Q: What does optB88-vdW//PBE0-D3(BJ) give for the gas-phase reaction Ir(hfac)(CO)2 → Ir(hfac)(CO) + CO (hfac: hexafluoroacetylacetonate) (remark: not checked against measurements)?
A: The reaction enthalpy at 298 K is 289.1 kJ/mol.

Q: What does ωB97M-V//PBE0-D3(BJ) give for the gas-phase reaction Zr(nBu)(NMe2)3 → ZrH(NMe2)3 + C4H8 (C4H8: 1-butene) (remark: not checked against measurements)?
A: The reaction enthalpy at 298 K is 108.0 kJ/mol, the reaction free energy at 298 K and 1 bar is 57 kJ/mol, the reaction free energy at 500 K and 1 bar is 20 kJ/mol and the reaction free energy at 700 K and 1 bar is -18 kJ/mol.

Q: What does PW6B95-D3(BJ)//ωB97X-D3(BJ) give for the gas-phase ligand-exchange reaction TaF5 + AlH(CH3)2 → TaHF4 + Al(CH3)2F (remark: not checked against measurements)?
A: The enthalpy of reaction at 298 K is -26.0 kJ/mol.

Q: What does r2SCAN-D4//PBE0-D3(BJ) give for the gas-phase reaction RuCp(allyl)(CO) + H2 → Ru(allyl)H(CO) + CpH (remark: not checked against measurements)?
A: The reaction enthalpy at 298 K is 231.7 kJ/mol.